Calculated properties

With r2SCAN+rVV10, we obtain for molybdenum substituting for Si at the coincidence-matched interface of Si-terminated CoSi2(111) and two sheets of graphene (substituting for Si 4.6 Å from the interface plane, one solute atom per 1.10 nm², matched at 3:7 surface cells, rotated by 10.9°, graphene strained by 0.1% and 0.1%) (remark: not checked against measurements; an idealized interface, with no sites tried inside the graphene) a segregation energy from a substitutional site in bulk CoSi2 (negative if bound) of -0.25 eV.